First-principles data

Formula & Space group & Case & Functional & Remark & Result \\
\hline
alpha-SnS & Pnma, no. 62 & sulfur vacancy (V$_\text{S}$) diffusion, ion charge: -2, path: the easiest that leads in all three directions & r2SCAN+rVV10 on a learned potential's paths & - & migration barrier in all three directions 1.37 eV \\
V5As3 & I4/mcm & (110) surface, ending in half a plane of As over 2 V & DFT (r2SCAN) & - & work function 4.64 eV \\
orthorhombic Th$_2$S$_5$ & Pbcn, no. 60 & sulfur-site fluorine, 4c site at fractional coordinates (0, 0.75, 0.25), growth optimized for forming this defect & r2SCAN with HSE06 band edges & further charges may be stable & formation energy with Fermi level in mid gap 1.56 eV \\
B4 ZnO & - & zinc-site scandium, at the allowed chemical potentials that minimize its formation energy & r2SCAN with HSE06 band edges & further charges may be stable & formation energy with Fermi level at valence band top (charge +1) -1.82 eV; formation energy with Fermi level at valence band top (charge 0) 0.68 eV \\